DFT results

With r²SCAN+rVV10, we obtain for LiCaBi in Pnma an average on-site force constant of Li of 39 N/m, an average on-site force constant of Ca of 56 N/m and an average on-site force constant of Bi of 76 N/m.

With r²SCAN+rVV10, we obtain for SiTeS in P21/c (at 600 K) a κL ∥ a (within one 100 nm grain) of 0.44 W/m·K, a lattice thermal conductivity along the b axis within a single 100 nm grain of 0.74 W/m·K and a c-axis κph within one 100 nm crystallite of 1.3 W/m·K.

With r2SCAN, we obtain for Cu2InGaSe4 in I-4 a Froehlich coupling parameter of the electron polaron of 0.099, an electron polaron binding energy Ep of 2.6 meV, an electron polaron mass of 0.052 m_0, a valence-band Fröhlich constant of 0.344, a polaron binding energy for holes of 9.2 meV and an average longitudinal optical (LO) phonon energy of 27 meV.

Calculations on olivine-type CaYGaO4 in Pnma with HSE06 yield an optical permittivity ε_opt of 3.25, an optical index n of 1.80, an optical anisotropy Δn of 0.005, a sub-gap reflectivity R of 0.082 and a clamped-ion polarisability of 10.1 Å³ per formula unit.

With HSE06, we obtain for MoSe16W7 in P-6m2, No. 187 an optical permittivity ε_opt of 11.5, an optical index n of 3.39, an optical anisotropy Δn of 1.290, a sub-gap reflectivity R of 0.296 and a clamped-ion polarisability of 92.1 Å³ per formula unit.

With r2SCAN, we obtain for terbium niobate in C2/c, No. 15 a highest polar longitudinal optical phonon frequency of 843 cm^-1.

Calculations on o-MoPRu with r2SCAN yield an average vibrational frequency of the molybdenum atoms of 173 cm^-1, an average vibrational frequency of the ruthenium atoms of 207 cm^-1 and an average vibrational frequency of the phosphorus atoms of 339 cm^-1.

Calculations on Fe3O8Si2 in P21/c, No. 14 (at 300 K) with r²SCAN+U yield a median phonon MFP for thermal transport of 45 nm, a median vg of heat-carrying phonons of 3.7 km/s and a κ-weighted median phonon relaxation time of 10 ps.

With r2SCAN, we obtain for Ba4In6O13 in Iba2, No. 45 (at 300 K) a median phonon MFP for thermal transport of 20 nm, a median vg of heat-carrying phonons of 2.3 km/s and a κ-weighted median phonon relaxation time of 8.3 ps.

Calculations on La4O12Zr3 in P1, No. 1 with r2SCAN yield a powder SHG coefficient of 1.00 pm/V, a max. d_SHG (all polarizations parallel) of 2.11 pm/V and a Miller coefficient of 0.025 pm/V.

Calculations on PrScO3 in Pnma with r2SCAN yield a square root of the per-axis mean-square displacement (MSD) of Pr at 0 K of 0.033 Å, a square root of the per-axis mean-square displacement (MSD) of Sc at 0 K of 0.039 Å and a square root of the per-axis mean-square displacement (MSD) of O at 0 K of 0.057 Å.

With r²SCAN+rVV10, we obtain for ClN3Pa2 in C2/m, No. 12 (at 600 K) a third-order anharmonic force in classically sampled thermal configurations as a percent of the harmonic force of 16, a percent of heat-carrying phonon scattering due to four-phonon processes of 11 and an off-diagonal contribution to lattice thermal conductivity in percent of 11.

With r2SCAN, we obtain for ordered In0.75Al0.25P in P-43m, No. 215 a dimensionless Fröhlich hole–LO-phonon coupling strength of 0.40 and an electron Fröhlich coupling constant of 0.18.

Calculations on holes in InPSSe3 in P1, No. 1 with HSE06 + spin-orbit coupling yield a peak τ-scaled power factor σS²/τ at room temperature under the constraint abs(S) ≥ 100 μV K⁻¹ of 6.5 ×10¹⁰ W/(m K² s).

Calculations on RbSmTe2 in R-3m with HSE06 yield an optical permittivity ε_opt of 5.74, an optical index n of 2.40, an optical anisotropy Δn of 0.353, a sub-gap reflectivity R of 0.169 and a clamped-ion polarisability of 22.2 Å³ per formula unit.

Calculations on GeTe4Zr in Cmc21, No. 36 (at 600 K) with r²SCAN+rVV10 yield a median phonon MFP for thermal transport of 24 nm, a median vg of heat-carrying phonons of 1.6 km/s and a κ-weighted median phonon relaxation time of 14 ps.

Calculations on CSeY2 in R-3m, No. 166 (at 600 K) with r2SCAN yield a third-order anharmonic force in classically sampled thermal configurations as a percent of the harmonic force of 18, a percent of heat-carrying phonon scattering due to four-phonon processes of 13 and an off-diagonal contribution to lattice thermal conductivity in percent of 5.

With r²SCAN and r²SCAN+rVV10, we obtain for BaSr2Te3 in P-3m1, No. 164 an optical permittivity ε_opt of 5.40, an ionic part of the relative permittivity of 5.15, an optical index n of 2.32, an optical anisotropy Δn of 0.004, a sub-gap reflectivity R of 0.159 and a clamped-ion polarisability of 33.2 Å³ per formula unit.

Calculations on ZrSe2 in R-3m with r²SCAN+rVV10 yield a pressure coefficient of the highest-frequency mode of 1.9 cm-1/GPa, a mode Grüneisen parameter of the highest-frequency phonon of 0.20, a lowest mode Grüneisen parameter γi, excluding modes below 50 cm-1 of 0.2 and a bulk modulus of 27 GPa.

Calculations on AgO4Te in P21/c, No. 14 with r2SCAN (remark: without LO-TO splitting) yield a highest optical phonon frequency at Γ of 746 cm^-1.

With HSE06 + spin-orbit coupling, we obtain for holes in RbSc5Te8 in C2/m, No. 12 a thermopower at 900 K for a doping level of 1e+18 cm⁻³ of 285 μV/K, a thermopower at 900 K for a doping level of 1e+19 cm⁻³ of 356 μV/K, a thermopower at 900 K for a doping level of 1e+20 cm⁻³ of 187 μV/K and a thermopower at 900 K for a doping level of 1e+21 cm⁻³ of 45 μV/K.

With r2SCAN, we obtain for Sr2VO4Cl in Pbcm (at 600 K) a κph ∥ a of 1.1 W/m·K, a lattice thermal conductivity along [010] of 1.4 W/m·K and a c-axis phonon thermal conductivity kph of 1.3 W/m·K.

Calculations on holes in Ba2ZnGe2OS6 in P-421m with HSE06 + spin-orbit coupling yield a thermopower at 600 K for a doping level of 1e+18 cm⁻³ of 766 μV/K, a thermopower at 600 K for a doping level of 1e+19 cm⁻³ of 568 μV/K, a thermopower at 600 K for a doping level of 1e+20 cm⁻³ of 369 μV/K and a thermopower at 600 K for a doping level of 1e+21 cm⁻³ of 171 μV/K.

With r2SCAN, we obtain for YbAuSb in P63mc a vibrational Helmholtz free energy at 50 K of 13 meV/atom, a vibrational Helmholtz free energy at 100 K of 4 meV/atom, a vibrational Helmholtz free energy at 200 K of -32 meV/atom, a vibrational Helmholtz free energy at 298 K of -79 meV/atom, a vibrational Helmholtz free energy at 600 K of -268 meV/atom and a vibrational Helmholtz free energy at 1000 K of -579 meV/atom.